Ce1 Li2 P2 [P-3m1, trigonal] by r2SCAN+rVV10 → rigidity modulus 38 GPa, Young's modulus (Y) 93 GPa
Sr3Al2O6 [P1] by HSE → high-frequency dielectric constant ε_∞ 2.68, lowest optical phonon frequency at Γ 78 cm⁻¹, maximum phonon frequency ω_max at Γ (with NAC) 924 cm⁻¹